DFT results

A Zn atom (bonded to 3 O at 1.91 to 1.97 Å and 1 F at 2.07 Å; bonded to the added F; 1.5 Å into the amorphous InGaZn4O7 from the interface) at an O vacancy with added F (charge +1; 0.3 Å into the amorphous Al2O3 from the interface) in a stack of Al2O3 on InGaZn4O7 (both amorphous) was studied in PBEsol ΔSCF on HSE06 geometries (remark: atoms' shifts narrowly missed their lab check; one small model of the interface), where its core-level Zn 2p binding-energy shift (relative to the mean line inside the amorphous InGaZn4O7 without the defect) equals 0.73 eV, its initial-state part of the Zn 2p shift (relative to the mean line inside the amorphous InGaZn4O7 without the defect) equals 0.56 eV and its final-state (screening) part of the Zn 2p shift (relative to the mean line inside the amorphous InGaZn4O7 without the defect) equals 0.17 eV.
A Zn atom (neighbours O at 1.91, 1.95 and 2.04 Å; H at 1.60 Å; nearest metal Zn at 2.69 Å; 1.6 Å from the defect) at interstitial H (charge -1; as H on metal; nearest metals Zn at 1.6 Å, Zn at 1.7 Å, Ga at 2.8 Å, Ga at 3.3 Å and Zn at 3.4 Å) in amorphous ternary oxide containing gallium and zinc in a mole ratio of 1 to 1 was studied in LAK ΔSCF on r2SCAN geometries (remark: not checked against measurements; a learned potential made the glass; usually not the lowest form at this charge; includes a lasting rearrangement of the glass; without the cell's charged background, about 0.2 eV higher per unit of positive charge), where its core-level Zn 2p binding-energy shift (relative to its element's mean in the defect-free film) equals 0.02 eV.
Within HSE06 ΔSCF on r2SCAN geometries, the zinc-hafnium pair (Zn_Al–Hf_Al) in alpha-alumina (charge 0, atom: Zn with 6 O at 1.90 to 2.31 Å, part of the defect) (remark: such values missed their lab check, which had only other elements) is found to have a core-level Zn 2p binding-energy shift (relative to Zn on Al's site at charge -1) of 0.73 eV.
Within r2SCAN ΔSCF, a Zn atom (neighbours O at 1.85, 1.88 and 1.89 Å; nearest metal Zn at 2.88 Å; 2.35 Å from the defect) at an O vacancy (charge +2; the missing O was bonded to 1 In and 2 Zn; nearest metals In at 2.1 Å, Zn at 2.3 Å, Zn at 2.4 Å, Zn at 3.1 Å and Zn at 3.1 Å) in amorphous ternary oxide containing indium and zinc in a mole ratio of 1 to 5 (remark: not checked against measurements; a learned potential made the glass; without the cell's charged background, about 0.2 eV higher per unit of positive charge) is found to have a core-level Zn 2p binding-energy shift (relative to its element's mean in the defect-free film) of 0.44 eV.